1. CuAu-I GaAlAs2, carbon incorporated on the aluminum sublattice, chemically ordered alloy: r2SCAN net atomic charge of C from Bader analysis, defect charge state +1 -0.82 e, net atomic charge of C from Bader analysis, defect charge state 0 -0.70 e, net atomic charge of C from Bader analysis, defect charge state -1 -0.92 e
2. bixbyite In2O3, sodium incorporated on the indium sublattice, In site with C2 symmetry, neutral charge state, defect concentration 1 × 10²⁰ cm⁻³: PBEsol (partly with r2SCAN force constants) + T-matrix and Boltzmann transport (remark: the same calculation in r2SCAN missed its lab check) lattice thermal conductivity κ_L at 200 K 15.4 W m-1 K-1, lattice thermal conductivity κ_L at 400 K 7.80 W m-1 K-1, lattice thermal conductivity κ_L at 600 K 5.46 W m-1 K-1
3. Cl atom elimination from Sc(SiH3)Cl2 upon gas-phase electron capture to leave the Sc(SiH3)Cl⁻ anion: PBE0-D3(BJ)//ωB97X-D3(BJ) (remark: not checked against measurements) minimum energy thermochemically required for the reaction at 0 K 3.77 eV
4. the aqueous cleavage of the Si-O bond of Si(OSiH3)2F-OSiH3 (a cluster model of SiO2) by HF2⁻, 3 further explicit waters, etchant at 1 mol/L, an alternative to the lowest path found, associative path: PBE0-D3(BJ)/SMD//B3LYP-D4 (remark: this method missed its lab check) free energy of activation ΔG_act (25 °C, max. rise from reactants or any prior minimum) 51.6 kJ mol⁻¹
5. amorphous InGaZnO4 (a-InGaZnO4), In atom (neighbours O at 2.11, 2.16, 2.16, 2.18 and 2.27 Å; nearest metal Zn at 3.05 Å; 2.26 Å from the defect) at an O vacancy (charge +1; the missing O was bonded to 3 In and 1 Ga; nearest metals In at 2.1 Å, In at 2.3 Å, Ga at 2.3 Å, In at 2.5 Å and Ga at 3.4 Å): HSE06 on r2SCAN geometries (remark: not checked against measurements; a learned potential made the glass; it may ionize in a larger cell; this method's Ga and In couplings were 30 to 70% too small in two measured radicals; the isotropic part lacks core polarization; this form is never the stable one in HSE06) isotropic hyperfine constant A_iso of ¹¹⁵In 924 MHz, A_min(¹¹⁵In) (hyperfine principal value of smallest magnitude) 906 MHz, ¹¹⁵In A-tensor principal value (middle by absolute value) 908 MHz, largest-magnitude principal value of the ¹¹⁵In hyperfine tensor 960 MHz
6. Mg-doped rutile TiO2 with 1 Mg replacing Ti and 1 O vacancy per 8 formula units, film orientation: (110), biaxial strain: -2%, space group: Cm, configuration: lowest in energy found: LDA (remark: not checked against measurements; for one orientation of the dopants) strain energy relative to the unstrained cell 40.1 meV per formula unit, in-plane stress (σ_xx + σ_yy)/2 (tensile positive) -10.8 GPa
7. aqueous conversion of [Zn(C4H4O5)(H2O)5] (octahedral, singlet, ligand bound by 1 carboxyl O, protonated at alcohol O) to [Zn(C4H4O5)(H2O)3] (octahedral, singlet, ligand bound by 1 alcohol OH and 2 carboxyl O, protonated at coordinated alcohol O), balanced by liquid water; ligand, in any protonation state: L-malate: ωB97M-V/SMD//B3LYP-D4 with 12 explicit outer waters and a learned potential's vibrations (remark: not checked against measurements; unsure by about 10 kJ/mol) Gibbs energy change under standard-state conditions at 25 °C 16.0 kJ mol⁻¹
8. α-cristobalite SiO2(101) with 4.9 single Si-OH groups per nm², reaction O-SiH2(NEt2)* → O-SiH3* + EtN=CHMe (β-hydride elimination; following O-H* + SiH2(NEt2)2 → O-SiH2(NEt2)* + HNEt2; the grafted Si is bonded to one O of the surface), surface cell area 1.63 nm²: ωB97M-V//r2SCAN+rVV10 with a CCSD(T) cluster correction (remark: not checked against measurements) net reaction energy to the desorbed, separated products 2.10 eV, ΔE(ads. products), pre-desorption reaction energy 1.36 eV, desorption energy E_des (gaseous product) 0.73 eV
9. prereaction complex for the ligand exchange RhCl(PF3)2(g) + SiH3N(CH3)2(g) → Rh(N(CH3)2)(PF3)2(g) + SiH3Cl(g), multiplicity = 1: PW6B95-D3(BJ)//ωB97X-D3(BJ) (remark: not checked against measurements) relative enthalpy ΔH at 298 K (isolated reactants taken as zero) -120.0 kJ mol⁻¹
10. zinc-blende AlAs [F-43m], Fe on Al's site, neutral, 5 unpaired electrons, 1e20 defects/cm³: HSE06 (partly with r2SCAN force constants) + T-matrix and Boltzmann transport (remark: the same calculation in r2SCAN missed its lab check; leaves out scattering by the defect's spin or reorientation) mean phonon-defect scattering rate τ⁻¹ at 0.5 THz from the force-constant perturbation V_K alone 0.013 ns⁻¹, mean phonon-defect scattering rate τ⁻¹ at 1 THz from the force-constant perturbation V_K alone 0.22 ns⁻¹, mean phonon-defect scattering rate τ⁻¹ at 1.5 THz from the force-constant perturbation V_K alone 1.2 ns⁻¹, mean phonon-defect scattering rate τ⁻¹ at 2 THz from the force-constant perturbation V_K alone 5.0 ns⁻¹, mean phonon-defect scattering rate τ⁻¹ at 3 THz from the force-constant perturbation V_K alone 21 ns⁻¹, mean phonon-defect scattering rate τ⁻¹ at 4 THz from the force-constant perturbation V_K alone 26 ns⁻¹
11. amorphous Al2O3 with 7.2 OH per nm², bis(ethylbenzene)molybdenum adsorbed, 2.22 nm² cell, gas at 10 Pa: transition-state theory on r2SCAN+rVV10 (remark: not checked against measurements; one patch of a glass that a learned potential made; the slab has a lower form) log10 of the equilibrium site occupancy (fraction of sites) by the intact molecule at 250 °C, neglecting reactions -4.2
12. borophosphosilicate glass with three B and two P to 14 Si (modelled as Si28B6P4O75), reaction Si-O + H2 → Si-H + H-O of one molecule with one Si-O bond, at one 1.6 Å bond picked for a low transition state, with the attacked Si bonded to 4 O, and the leaving O to 2 Si at an angle of 149° to the bond: r2SCAN+rVV10 (remark: barely checked against measurements; the glass is a bond-switching model; other bonds change too; probably about 0.2 eV too low, to judge by coupled cluster on molecules; a higher saddle may lie on the way) barrier height ΔE‡ relative to the infinitely separated molecule and glass 1.64 eV, barrier height from the molecule's lowest-energy configuration adjacent to the bond 1.53 eV
13. adsorbate-free W (110) facet, O atom (in CO; bonded to C, and to W of the surface) of the adsorbed product of the step CoCp(CO)2 → Co(C5H5)(CO)* + CO*, surface concentration Γ = 0.88 nm⁻²: PBEsol ΔSCF on r2SCAN+rVV10 geometries (remark: not checked against measurements; the product may have lower forms) core-level O 1s binding-energy shift (relative to O bonded to C in gaseous CoCp(CO)2, after adding the adsorbate-free surface's work function) -3.02 eV
14. F on O's site in amorphous Ga-Zn oxide (Ga:Zn = 1:5), at an O site originally bonded to Ga at 1.87 Å, Zn at 2.02 Å, Zn at 2.03 Å, Zn at 2.12 Å: DD-PBE0 (remark: a learned potential made the glass; not checked against measurements; one site in one model) V_O filling energy per ½F2 (charge 0 vacant, +1 occupied, ε_F at the CBM, negative if energy is released) -4.06 eV, V_O filling energy per ½F2 (charge +2 vacant, +1 occupied, ε_F at the CBM, negative if energy is released) -4.99 eV
15. layered hexagonal (held flat) Zn0.67Mg0.33O with Sr on 8.33% of the cation sites, stress-free, one quasi-random Zn28Mg16Sr4O48 cell: HSE06 on r2SCAN+rVV10 geometries (remark: this method missed its lab check) calculated E_g (counting any defect levels) 3.19 eV
16. reaction 9 RhSi(s) + Rh(acac)3(g) → 2 Rh5Si3(s) + 3 SiO2(s) + 39/4 C(s) + 21/4 CH4(g), acac: acetylacetonate: r2SCAN+rVV10//rev-vdW-DF2 (remark: this method missed its lab check, putting depositions too far uphill) ZPE-uncorrected reaction energy (electronic energies only) -17.09 eV, reaction Gibbs energy at 200 °C with all gaseous species at partial pressures of 1 bar -19.49 eV, reaction Gibbs energy at 300 °C with all gaseous species at partial pressures of 1 bar -19.93 eV, reaction Gibbs energy at 400 °C with all gaseous species at partial pressures of 1 bar -20.33 eV